We ran rev-vdW-DF2 on the reaction Ir(hfac)(CO)2* → Ir(CF3C(O)CC(CF3)O)(CO)2* + H* on Ir(111) precovered with 5.6 NH per nm² (1.61 nm² cell, hfac: hexafluoroacetylacetonate) (remark: the layer has a lower arrangement that the search missed; the barrier may be too high, as the path starts above the reactants' lowest state; counts from the reactant's rearranged layer; the top may be too high, as its layer is in a higher form than the reactant's; the search may have missed a lower arrangement of the layer) and found that its C-H distance in the transition state (breaking bond) is 1.48 Å, its magnitude of the transition state's imaginary frequency (rigid slab) is 737 cm-1, its net Bader charge on the adsorbate in the transition state is -0.86 e and its zero-point correction to the forward barrier is -0.19 eV.
When CH$_{3}$CH$_{2}$CH(a) → CH$_{3}$CH$_{2}$C(a) + H(a) on the Al-terminated (10$\bar{1}$1) face of Ni$_{2}$Al$_{3}$ is calculated with rev-vdW-DF2, the C-H distance in the transition state (breaking bond) is 1.61 Å, the magnitude of the transition state's imaginary frequency (rigid slab) is 1044 cm-1, the net Bader charge on the adsorbate in the transition state is -2.11 e and the zero-point correction to the forward barrier is -0.15 eV.
We ran rev-vdW-DF2 on the reaction (CH3)2NNH2* → CH3N(CH2)NH2* + H* on Mo(110) precovered with 2.7 CH2CHCH2 per nm² (1.12 nm² cell) and found that its C-H distance in the transition state (breaking bond) is 1.40 Å, its magnitude of the transition state's imaginary frequency (rigid slab) is 1034 cm-1, its net Bader charge on the adsorbate in the transition state is -0.33 e and its zero-point correction to the forward barrier is -0.15 eV.
When the reaction Rh(CH2CHCH2)(CO)2* → Rh(CH2CHCH)(CO)2* + H* on Si-terminated MnP-type RhSi(011) (axes b < a < c) precovered with 3.8 CH2CHCH2 per nm² (supercell area of 1.58 nm²) is calculated with rev-vdW-DF2 (remark: the layer has a lower arrangement that the search missed; the barrier may be far too high, as the path may not begin at the reactant's lowest pose; the barrier may be too low, as DFT didn't follow the whole path), the C-H distance in the transition state (breaking bond) is 1.77 Å, the magnitude of the transition state's imaginary frequency (rigid slab) is 725 cm-1, the net Bader charge on the adsorbate in the transition state is -1.43 e and the zero-point correction to the forward barrier is -0.19 eV.
We ran rev-vdW-DF2 on the reaction Rh(acac)(cod)* → Rh(cyclo[CH2CH2CHCHCH2CHCHCH])(acac)* + H* on Rh(211) precovered with 7.9 O per nm² (1.78 nm² cell, acac: acetylacetonate, cod: 1,5-cyclooctadiene) (remark: the barrier may be too high, as the path starts above the reactants' lowest state; the surface itself rearranges) and found that its C-H distance in the transition state (breaking bond) is 1.66 Å, its magnitude of the transition state's imaginary frequency (rigid slab) is 726 cm-1, its net Bader charge on the adsorbate in the transition state is 0.57 e and its zero-point correction to the forward barrier is -0.16 eV.
When the reaction CH3OH* → CH2OH* + H* on Ru(0001) precovered with 2.5 acac per nm² (1.59 nm² cell, acac: acetylacetonate) is calculated with rev-vdW-DF2 (remark: the barrier may be too high, as the path starts above the reactants' lowest state), the C-H distance in the transition state (breaking bond) is 1.55 Å, the magnitude of the transition state's imaginary frequency (rigid slab) is 950 cm-1, the net Bader charge on the adsorbate in the transition state is -0.06 e and the zero-point correction to the forward barrier is -0.15 eV.
We ran rev-vdW-DF2 on H transfer from adsorbed Ti(CH$_{3}$)Cl$_{3}$ to the surface, leaving adsorbed Ti(CH$_{2}$)Cl$_{3}$, on Si-terminated C54-TiSi$_{2}$(111) already bearing 8.8 CH$_{3}$ per square nanometer (supercell area of 1.36 nm²) (remark: the surface itself rearranges; the layer rearranges into a higher form than its reference, and a lower one may exist; may include a further rebuilding of the surface) and found that its C-H distance in the transition state (breaking bond) is 1.44 Å, its magnitude of the transition state's imaginary frequency (rigid slab) is 993 cm-1, its net Bader charge on the adsorbate in the transition state is -1.13 e and its zero-point correction to the forward barrier is -0.06 eV.
We ran rev-vdW-DF2 on the reaction Co(tmeda)Cl2* → Co(CH3N(CH2)CH2CH2N(CH3)CH3)Cl2* + H* on Co/Si-terminated CoSi2(110) (tmeda: tetramethylethylenediamine) and found that its C-H distance in the transition state (breaking bond) is 1.66 Å, its magnitude of the transition state's imaginary frequency (rigid slab) is 920 cm-1, its net Bader charge on the adsorbate in the transition state is -0.83 e and its zero-point correction to the forward barrier is -0.15 eV.
We ran rev-vdW-DF2 on the reaction Cu(hfac)(cod)* → Cu(cyclo[CH2CH2CHCHCH2CHCHCH])(hfac)* + H* on Al-terminated θ-CuAl2(001) precovered with 13.7 H per nm² (1.83 nm² cell, cod: 1,5-cyclooctadiene, hfac: hexafluoroacetylacetonate) (remark: the surface itself rearranges; the layer rearranges into a higher form than its reference, and a lower one may exist; may include a further rebuilding of the surface) and found that its C-H distance in the transition state (breaking bond) is 1.85 Å, its magnitude of the transition state's imaginary frequency (rigid slab) is 530 cm-1 and its zero-point correction to the forward barrier is -0.21 eV.
We ran rev-vdW-DF2 on the reaction Ni(CH2CHCH2)(Cp)* → Ni(CH2CCH2)(Cp)* + H* on Si-terminated NiSi2(111) precovered with 2.6 N(CH3)2 per nm² (supercell area of 1.15 nm²) and found that its C-H distance in the transition state (breaking bond) is 1.73 Å, its magnitude of the transition state's imaginary frequency (rigid slab) is 649 cm-1, its net Bader charge on the adsorbate in the transition state is -1.16 e and its zero-point correction to the forward barrier is -0.25 eV.
When the reaction Ni(iPr-dad)2* → Ni(CH3CH(CH3)NCHCHNC(CH3)CH3)(iPr-dad)* + H* on Al/Ni-terminated NiAl(110) precovered with 1.8 CH3CH(CH2)CH3 per nm² (1.64 nm² cell, iPr-dad: 1,4-diisopropyl-1,4-diazabutadiene) is calculated with rev-vdW-DF2, the C-H distance in the transition state (breaking bond) is 1.95 Å, the magnitude of the transition state's imaginary frequency (rigid slab) is 231 cm-1, the net Bader charge on the adsorbate in the transition state is 0.01 e and the zero-point correction to the forward barrier is -0.18 eV.
We ran rev-vdW-DF2 on the reaction Zr(CH3O)(MeCp)2(CH3)* → Zr(CH3O)(MeCp)2(CH2)* + H* on Si-terminated ZrSi2(021) (axes c < a < b) and found that its C-H distance in the transition state (breaking bond) is 1.57 Å, its magnitude of the transition state's imaginary frequency (rigid slab) is 1159 cm-1, its net Bader charge on the adsorbate in the transition state is -0.52 e and its zero-point correction to the forward barrier is -0.16 eV.